PBE gives a neutral Hf vacancy (4-fold site) in tetragonal Hf2ZrTiO8 in #82 (24-site supercell) (remark: doubtful) a net spin moment of the cell of 4 μB and a largest spin moment on one atom of 0.449 μB.
LDA gives a neutral O vacancy (site 1 of 3) in orthorhombic Ta2O5 in #65 (28-site supercell) (remark: doubtful: the moment doesn't fit the electron count, so bands are partly filled on this k-mesh) a net spin moment of the cell of 1.183 μB and a largest spin moment on one atom of 0.103 μB.
RPBE gives an In substitutional (site 1 of 2) in 4H-Ge in #194 (x_In = 12.5%) (remark: doubtful) a net spin moment of the cell of 0.211 μB and a largest spin moment on one atom of 0.073 μB.
PBE gives Ta replacing Sn in tetragonal SnSiO4 in #141 (x_Ta = 25%) (remark: doubtful) a net spin moment of the cell of 0.256 μB and a largest spin moment on one atom of 0.043 μB.
PBEsol gives Pb replacing Al in rhombohedral AlIn3S6 in #146 (1 of 4 replaced) (remark: doubtful: the moment doesn't fit the electron count, so bands are partly filled on this k-mesh) a net spin moment of the cell of 0.781 μB and a largest spin moment on one atom of 0.099 μB.
revPBE+D3(BJ) predicts that C substituting for N (site 2 of 4) in Si2GeN4 in P21/m (1 in 16) has a net spin moment of the cell of 1 μB and a largest spin moment on one atom of 0.799 μB.
PBEsol gives a neutral Cl vacancy in cubic CsRbPdCl6 in #216 (36-site supercell) (remark: doubtful) a net spin moment of the cell of 1 μB.
optB88-vdW predicts that Cu replacing Mn in orthorhombic Rb2MnF4 in #69 (1 of 4 replaced) has a net spin moment of the cell of 4.027 μB and a largest spin moment on one atom of 4.507 μB.
LDA gives Cd replacing Ga (site 1 of 2) in hexagonal Ga2ScN3 in #186 (x_Cd = 25%) a net spin moment of the cell of 0.956 μB and a largest spin moment on one atom of 0.308 μB.
r2SCAN predicts that a neutral In vacancy in calcite-type InBO3 in R-3c (40-atom cell) has a net spin moment of the cell of 3 μB and a largest spin moment on one atom of 0.218 μB.
PBEsol predicts that C replacing N (3-fold site) in rhombohedral MgSiN2 in #160 (1 of 14 replaced) (remark: doubtful: the moment doesn't fit the electron count, so bands are partly filled on this k-mesh) has a net spin moment of the cell of 0.778 μB and a largest spin moment on one atom of 0.108 μB.
r²SCAN+rVV10 predicts that P replacing O (1-fold site) in tetragonal Pb2CuTeO6 in #87 (1 of 30 replaced) has a net spin moment of the cell of 6 μB and a largest spin moment on one atom of 0.636 μB.
PBEsol gives a neutral Ca vacancy in trigonal BaCa2Sb2 in #164 (30-site supercell) (remark: doubtful: the moment doesn't fit the electron count, so bands are partly filled on this k-mesh) a net spin moment of the cell of 1.704 μB and a largest spin moment on one atom of 0.289 μB.
PBE gives a neutral Te-on-Cr antisite in rhombohedral AgCrTe2 in #160 (28-site supercell) a net spin moment of the cell of 19 μB and a largest spin moment on one atom of 3.111 μB.
PBE predicts that a neutral Zr vacancy (4-fold site) in tetragonal Zr3GeO8 in #121 (24-site supercell) has a net spin moment of the cell of 4 μB and a largest spin moment on one atom of 0.832 μB.
PBEsol predicts that S substituting for F (next to 1 Ba, 2 F and 2 Sr) in BaSrF2I2 in P21/m (1 in 8) has a net spin moment of the cell of 1 μB and a largest spin moment on one atom of 0.383 μB.
WC predicts that Y replacing Ba (5-fold site) in tetragonal Ba2S3 in #109 (x_Y = 25%) (remark: doubtful) has a net spin moment of the cell of 0.500 μB and a largest spin moment on one atom of 0.132 μB.
LDA gives Bi replacing Si (site 1 of 2) in alpha-Si3N4 (1 of 12 replaced) a net spin moment of the cell of 0.999 μB and a largest spin moment on one atom of 0.151 μB.
PBEsol predicts that a neutral Ga vacancy in rhombohedral GaAl3O6 in #146 (40-site supercell) has a net spin moment of the cell of 3 μB and a largest spin moment on one atom of 0.388 μB.
PBEsol predicts that Mn substituting for Ag in AgHF2 in R-3m (1 in 8) (remark: doubtful: the moment doesn't fit the electron count, so bands are partly filled on this k-mesh) has a net spin moment of the cell of 5.089 μB and a largest spin moment on one atom of 4.180 μB.
PBEsol predicts that C replacing N (next to 4 Si) in rhombohedral GeSi5N8 in #166 (x_C = 6.25%) (remark: doubtful) has a net spin moment of the cell of 0.120 μB and a largest spin moment on one atom of 0.064 μB.
LDA gives Ga replacing Zn (site 1 of 4) in monoclinic CdZn4SSe4 in #8 (1 of 12 replaced) (remark: doubtful) a net spin moment of the cell of 0.333 μB and a largest spin moment on one atom of 0.094 μB.
AM05 gives Al replacing Si in monoclinic GeSi2O6 in #5 (x_Al = 25%) a net spin moment of the cell of 1 μB and a largest spin moment on one atom of 0.231 μB.
r2SCAN predicts that Zn substituting for Ga (site 2 of 2) in MgGa2GeN4 in I-4 (1 in 10) has a net spin moment of the cell of 1 μB and a largest spin moment on one atom of 0.130 μB.
PBEsol predicts that O substituting for Cl (site 3 of 3) in Cs5RbCl6 in P-3m1 (1 in 18) has a net spin moment of the cell of 1 μB.
PBEsol gives Bi substituting for Se in Zn2SeTe in R3m (25% Bi) (remark: doubtful) a net spin moment of the cell of 0.239 μB and a largest spin moment on one atom of 0.046 μB.
PBE gives Cr replacing Ni in cubic NiTe2 in #205 (1 of 8 replaced) (remark: doubtful: the moment doesn't fit the electron count, so bands are partly filled on this k-mesh) a net spin moment of the cell of 3.618 μB and a largest spin moment on one atom of 3.283 μB.
optB86b-vdW predicts that Ca replacing K (11-fold site) in hexagonal K3As in #194 (x_Ca = 5.56%) (remark: doubtful: the moment doesn't fit the electron count, so bands are partly filled on this k-mesh) has a net spin moment of the cell of 0.747 μB and a largest spin moment on one atom of 0.014 μB.
PBE gives a neutral Ti vacancy in orthorhombic TiO2 in #20 (36-site supercell) a net spin moment of the cell of 2 μB and a largest spin moment on one atom of 0.407 μB.
WC gives Li replacing Be in quartz-type BeF2 in #152 (x_Li = 11.1%) a net spin moment of the cell of 1 μB and a largest spin moment on one atom of 0.184 μB.
LDA predicts that As replacing Se (6-fold site) in a sheet of Sb4SSe2Te3 (1 of 4 replaced) (remark: doubtful) has a net spin moment of the cell of 0.333 μB and a largest spin moment on one atom of 0.098 μB.
rev-vdW-DF2 predicts that a neutral Te vacancy (next to 3 Y) in trigonal Ge2Y2Te5 in #164 (36-site supercell) (remark: doubtful) has a net spin moment of the cell of 0.111 μB and a largest spin moment on one atom of 0.019 μB.